First-principles data

Formula, Case, Theory, Remark, IR intensity per cell from the dynamic dipole normal to the surface [km/mol]
α-cristobalite SiO2(101) surface with 4.9 single silanol groups per nm², "band of the antisymmetric Si-O stretch of OH bonded to Si (one mode per cell) at the reacting site after the step Si-O-H* + HfCl4 → Si-O-HfCl3* + HCl (earlier: SiCl4 binds at O-H and loses Cl as HCl, then H2O replaces the grafted group's Cl with OH, releasing HCl (three times)), computational cell 1.6 nm² in area", DFT (PBEsol), not checked against measurements; the product may have lower forms, 11